Calculated properties

formula & symmetry & case & theory & result \\
\hline
La3Pd2Sn4 & No. 12 & Sn-119 Moessbauer spectrometry & r2SCAN meta-GGA & mean isomer shift δ with respect to CaSnO3 or SnO2 1.94 mm/s \\
Hf3Co2IrGa3 & No. 189 & - & r2SCAN meta-GGA & D_calc 12.4 g/cc \\
alpha-quartz SiO2 & P3221 & - & r2SCAN + spin-orbit coupling & valence-band spin splitting 0.00 meV; spin-orbit-induced spin splitting in the conduction band 0.00 meV \\
BaZnF4 (barium zinc fluoride) & No. 88 & - & r2SCAN shifted to the HSE06 gap & direct-transition absorption onset at α = 1 × 10⁴ cm⁻¹ 7.63 eV; theoretical excess of the optical onset over the energy gap 0.09 eV; direct-transition absorption onset at α = 10 × 10⁴ cm⁻¹ 8.59 eV; coefficient of direct absorption for 589 nm light 0.00 per μm; ideal PCE at 0.5 μm absorber thickness (direct transitions only) 0.0 % \\
Ca3Pt9SiB2 & No. 164 & - & r2SCAN meta-GGA & Fermi-level DOS including spin-orbit effects 0.29 per eV per atom; E_coh (SOC) 5.39 eV atom⁻¹ \\
Ba4InTaO8 & No. 65 & - & r2SCAN meta-GGA & m_h* (∥ a) 1.7 m_0; hole effective mass along [001] 2.5 m_0; m_h* (∥ b) 2.9 m_0 \\
Ba6Sb2NSe & No. 14 & - & r2SCAN+rVV10 & saturation magnetisation μ_0M_s 0.030 T; spin polarization at the Fermi level 89 % \\
ScZrFeGe2 & C2/m & - & r2SCAN meta-GGA & stiffness matrix element C44 77.7 GPa; stiffness matrix element C55 68.7 GPa; stiffness matrix element C66 85.4 GPa; stiffness matrix element C15 -4.1 GPa; stiffness matrix element C25 6.2 GPa; stiffness matrix element C35 9.2 GPa \\
BaPtCuAl & No. 160 & - & r2SCAN meta-GGA & shear modulus 23.5 GPa; elastic modulus 63.0 GPa; ν 0.34; D_calc 7.48 g/cc; hydrostatic bulk modulus 63.3 GPa; A_U 1.8 \\
RbPaTe2Cl & No. 11 & - & r2SCAN+rVV10 & Cl quadrupolar coupling magnitude 6.02 MHz; highest pure quadrupole resonance frequency of chlorine 3.01 MHz \\
Cs2MnNpO6 & No. 139 & - & r2SCAN+U & atomic volume 17.5 Å³/atom \\
CoNiPt2 & Cmmm & - & r2SCAN meta-GGA & avg. Bader vol. (Co) 9.8 Å³; avg. Bader vol. (Ni) 10.1 Å³; avg. Bader vol. (Pt) 16.6 Å³ \\